DFT results

indium monosulfide [#42] by RPA@r2SCAN → ΔH_f -0.73 eV per atom [measured: InS (Pnnm): formation enthalpy -140.6 kJ/mol (298 K)]
MoV2 [#139] by DFT-PBEsol → average volume per atom 13.6 Å^3/atom
L12 Ru3Nb by MS1 → density of states N(E) averaged over approximately E_F ± 0.2 eV 1.060 states/eV per atom, average Fermi velocity 5.074 10⁵ m/s
BaAgSn3 [I4mm] by PBEsol+U → density of states N(E) averaged over approximately E_F ± 0.2 eV 0.265 states/eV per atom
CdZn2S2Se [C222], +1% biaxial strain in the (001) plane by DFT-PBEsol (remark: without LO-TO splitting) → ω_max(Γ) 306 cm⁻¹
AlCoIrTa [#160], -3% (110) biaxial strain by PBEsol+DMFT → largest long-lived d-shell local moment in the paramagnetic state 1.536 μB, maximum short-time (τ = 0) d-shell moment 1.849 μB
lutetium oxyorthosilicate [#15] by DFT-PBEsol (remark: without LO-TO splitting) → ω_max(Γ) 797 cm⁻¹
AlCd2NaSe3S [#8] by r2SCAN+rVV10 → effective mass of electrons 0.18 m_0
AgEuSF [#129] by SevenNet-0 (machine-learned potential) → C44 16.62 GPa, polycrystalline Poisson's ratio ν (Hill average) 0.349, polycrystalline longitudinal elastic wave velocity v_l 3.684 km/s, polycrystalline shear wave velocity 1.774 km/s, Debye temperature from elastic constants 222.7 K
V2CuS4 [Imm2], at 20 GPa by DFT (r2SCAN) → density of states N(E) averaged over approximately E_F ± 0.2 eV 0.572 states/eV per atom
zirconium germanate [#141] by PET-MAD-S 1.6 (machine-learned potential) → bulk elastic modulus 207 GPa [measured: ZrGeO4 (I41/a): bulk modulus 238 GPa]
SnSr4Te5 [#139] by DFT-PBEsol → average volume per atom 35.2 Å^3/atom